Simulation summary

We ran rev-vdW-DF2 on In3PAsSb in C222 (remark: doubtful: it includes the strain energy of another functional's geometry) and found that its formation energy is -0.12 eV/atom. When WTiMo2Te8 in Pmm2 is calculated with DFT-HSE06 (remark: doubtful: it includes the strain energy of another functional's geometry), the formation energy is -0.34 eV/atom. When Ag2Pt3Zn in P4/mmm is calculated with DFT (LDA), the formation energy is -0.17 eV/atom. When CoPtNiSi3 in R3m is calculated with RPA@r²SCAN, the formation energy is -0.23 eV/atom. We ran DFT-PBEsol on Ge5HfN8 in R-3m (remark: doubtful: two programs disagree under PBEsol) and found that its formation energy is -0.26 eV/atom. We ran DFT-PBEsol on HfAuCuIn in F-43m and found that its formation energy is -0.30 eV/atom. When Ni5PtB6 in Cm is calculated with DFT-PBEsol, the formation energy is -0.14 eV/atom. We ran r²SCAN+rVV10 on CdAlSiN3 in P2_1 and found that its formation energy is -1.09 eV/atom. We ran DFT (LDA) on CaRuIrAs2 in I-4m2 and found that its formation energy is -0.58 eV/atom. When Ir3PtAl4 in Pmmm is calculated with DFT-HSE06, the formation energy is -1.12 eV/atom. We ran DFT-HSE06 on AgCaScF6 in P3 and found that its formation energy is -3.40 eV/atom. When Sn4S7Te in Pm is calculated with vdW-DF3-opt1, the formation energy is -0.45 eV/atom. When post-perovskite calcium tin oxide is calculated with r²SCAN+rVV10 (remark: doubtful: it includes the strain energy of another functional's geometry), the formation energy is -2.61 eV/atom. Measurements on AuSn (hexagonal, P63/mmc) find a formation enthalpy of -30.5 kJ/mol (298 K). We ran r²SCAN-L on AuSn in Pm-3m (remark: doubtful: it includes the strain energy of another functional's geometry) and found that its formation energy is 0.06 eV/atom. We ran DFT-PBEsol on YN2 in C2/c and found that its formation energy is -0.97 eV/atom. We ran vdW-DF3-opt1 on BaCuYSe3 in P2_1/m (remark: doubtful: it includes the strain energy of another functional's geometry) and found that its formation energy is -1.62 eV/atom.